DFT results

crystal & case & method & remark & result \\
\hline
bare (111) face of copper & reaction SiH3(NSi2H6) → SiH2(NSi2H6)* + H* at a full inhibitor layer of aniline (bound by aniline → C6H6N* + ½ H2; 5.4 per nm²), less one molecule per cell,, supercell area of 1.48 nm² & rev-vdW-DF2//r2SCAN+rVV10 & not checked against measurements & reaction energy to the adsorbed products, relative to the separated reactants 0.04 eV \\
Ge(100)-(2×1), with one H on each dimer atom & reaction MoO2Cl2 → MoO2Cl2* (in which the surface's Ge-Ge bond parts), 1.28 nm² cell & HSE06-D3(BJ)//r2SCAN+rVV10 & not checked against measurements & ΔE, separated reactants → adsorbed products, annealed surface -0.75 eV \\
a-HfO2 (6.7 OH/nm²) & reaction [C2H2N3]* + HfCp(NMe2)3 → NMe2* + [C2H2N3]Hf(C5H5)(NMe2)2* (HfCp(NMe2)3 = (cyclopentadienyl)tris(dimethylamido)hafnium) at a full inhibitor layer of 1,2,4-triazole (bound by triazole + OH* → C2H2N3* + H2O; 4.2 per nm²), supercell area of 1.19 nm² & ωB97M-V//r2SCAN+rVV10 & not checked against measurements; one patch of a glass that a learned potential made & reaction energy to the adsorbed products, relative to the separated reactants -0.65 eV \\
bare Mo(110) & reaction CoCp2 → C10H9Co* + H* (by C-H scission; CoCp2 = bis(cyclopentadienyl)cobalt), 1.12 nm² cell & optB88-vdW//r2SCAN+rVV10 & not checked against measurements & ΔE, separated reactants → adsorbed products, annealed surface -4.45 eV \\
amorphous SiO2 with 4.1 OH per nm² & reaction O-H* + Ta(NtBu)(NMe2)3 → O-Ta(NtBu)(NMe2)2* + HNMe2 (Ta(NtBu)(NMe2)3 = (tert-butylimido)tris(dimethylamido)tantalum) at a full inhibitor layer of (dimethylamino)trimethylsilane (bound by SiMe3(NMe2) + H* → SiC3H9* + C2H7N; 2.8 per nm²), 1.45 nm² cell & r2SCAN+rVV10 & not checked against measurements; one patch of a glass that a learned potential made; the slab has a lower form & reaction energy to the adsorbed products, relative to the separated reactants 0.44 eV; ΔE_rxn (separated reactants → separated products) 0.72 eV \\
amorphous MoO3 with 4.1 OH per nm² (a model of molybdenum's native oxide), carrying the product of Ru(dmbd)(CO)3 → Ru(dmbd)(CO)2* + CO & reaction Ru(dmbd)(CO)2* + H2 → Ru(dmbd)(CO)2(H2) (which leaves the surface), supercell area of 1.46 nm² & r2SCAN+rVV10 & not checked against measurements; one patch of a glass that a learned potential made; the precursor's own reaction is doubtful & ΔE_rxn (separated reactants → separated products) 1.28 eV \\
pristine TiN(100) & reaction RuO4 → RuO3* + O* at a full inhibitor layer of (dimethylamino)dimethyl(octyl)silane (bound by SiMe2(nOct)(NMe2) → SiC12H28N* + ½ H2; 1.1 per nm²), less one molecule per cell,, supercell area of 1.78 nm² & rev-vdW-DF2//r2SCAN+rVV10 & not checked against measurements; its electronic state is in doubt; other bonds change too & reaction energy to the adsorbed products, relative to the separated reactants -7.65 eV \\
bare (110) face of tungsten & reaction MoCl5 → MoCl4* + Cl* at a full inhibitor layer of aniline (bound by aniline → C6H6N* + ½ H2; 2.7 per nm²), supercell area of 1.48 nm² & rev-vdW-DF2//r2SCAN+rVV10 & not checked against measurements; its electronic state is in doubt; other bonds change too; the inhibitors move aside, over an unknown barrier & reaction energy to the adsorbed products, relative to the separated reactants -3.26 eV \\
Ru(0001) surface covered by disordered RuO2 with 3.8 OH/nm² (Ru native-oxide model) & reaction Ru(chd)(CO)3 → RuC9H8O3* (in which its C bonds to the surface's O; Ru(chd)(CO)3 = tricarbonyl(1,3-cyclohexadiene)ruthenium), supercell area of 1.57 nm² & optB88-vdW//r2SCAN+rVV10 & not checked against measurements; its electronic state is in doubt; one patch of a glass that a learned potential made & reaction energy to the adsorbed products, relative to the separated reactants -1.46 eV \\
bare C54-TiSi2(001) slab & reaction MoCl5 → MoCl4* + Cl* at a full inhibitor layer of bis(dimethylamino)dimethylsilane (bound by SiMe2(NMe2)2 → SiC4H12N* + C2H6N*; 1.3 per nm²), supercell area of 1.57 nm² & optB88-vdW//r2SCAN+rVV10 & not checked against measurements; other bonds change too; the inhibitors move aside, over an unknown barrier; the slab has a lower form & reaction energy to the adsorbed products, relative to the separated reactants -5.24 eV \\
NH2/H-terminated Si(100)-(2×1) (one of each per dimer, all NH2 on the same side of the dimer row) & reaction N-H* + HfCl4 → N-HfCl3* + HCl, supercell area of 1.18 nm² & rev-vdW-DF2//r2SCAN+rVV10 & not checked against measurements; the adsorbed by-product has given its proton to another atom & reaction energy to the adsorbed products, relative to the separated reactants -0.65 eV; energy cost of desorbing the volatile by-product 1.12 eV \\
NH2/NH-terminated amorphous Si3N4 (4.3 NH2/nm², 4.3 NH/nm²) & reaction Ru(acac)2(CO)2 → RuC12H14O6* (in which the surface's Si-N bond parts; Ru(acac)2(CO)2 = bis(acetylacetonato)dicarbonylruthenium), supercell area of 2.33 nm² & optB88-vdW//r2SCAN+rVV10 & not checked against measurements; its edge-sharing tetrahedra may be unusually reactive; one patch of a glass that a learned potential made; the slab has a lower form & reaction energy to the adsorbed products, relative to the separated reactants -1.05 eV \\
bare cubic TaN(100), distorted & reaction MoOF4 → MoOF3* + F*, supercell area of 1.54 nm² & RPBE//r2SCAN+rVV10 & not checked against measurements; its electronic state is in doubt; the ideal slab's distortion is peculiar to this cell & reaction energy to the adsorbed products, relative to the separated reactants -4.37 eV \\
bare (0001) face of ruthenium & reaction Ru(tmm)(CO)3 → Ru(tmm)(CO)2* + CO* (Ru(tmm)(CO)3 = tricarbonyl(trimethylenemethane)ruthenium) at a full inhibitor layer of pinacolborane (bound by HBpin → BC6H12O2* + ½ H2; 2.5 per nm²), less one molecule per cell,, supercell area of 1.57 nm² & optB88-vdW//r2SCAN+rVV10 & not checked against measurements & reaction energy to the adsorbed products, relative to the separated reactants -3.56 eV \\
a-Ta2O5 (4.7 OH/nm²) & reaction C2H5O* + H2 → EtOH + H* at a full inhibitor layer of ethanol (bound by EtOH + OH* → C2H5O* + H2O; 4.7 per nm²), supercell area of 1.27 nm² & HSE06-D3(BJ)//r2SCAN+rVV10 & r2SCAN+rVV10 missed its lab check on layers' densities and losses; one patch of a glass that a learned potential made; the slab has a lower form & reaction energy to the adsorbed products, relative to the separated reactants 1.09 eV; ΔE_rxn (separated reactants → separated products) 1.75 eV; energy cost of desorbing the volatile by-product 0.66 eV \\
a-Al2O3 (7.2 OH/nm²) & reaction O-H* + AsH3 → O-AsH2* + H2 (with that O pulled off the surface in the product's settled form, so that the unit has no bond to the surface), supercell area of 1.11 nm² & HSE06-D3(BJ)//r2SCAN+rVV10 & not checked against measurements; a product has no bond to the surface, and might desorb; includes a surface proton's move; one patch of a glass that a learned potential made; the slab has a lower form & reaction energy to the adsorbed products, relative to the separated reactants 0.44 eV; ΔE_rxn (separated reactants → separated products) 0.59 eV; ΔE_rxn (separated reactants → separated products, surface annealed) 0.27 eV; energy cost of desorbing the volatile by-product 0.15 eV \\
bare Co(0001) & reaction Ru(EtCp)(dmpd) → C14H19Ru* + H* (by C-H scission; Ru(EtCp)(dmpd) = (2,4-dimethylpentadienyl)(ethylcyclopentadienyl)ruthenium), 0.84 nm² cell & RPBE//r2SCAN+rVV10 & not checked against measurements & ΔE, separated reactants → adsorbed products, annealed surface 1.26 eV \\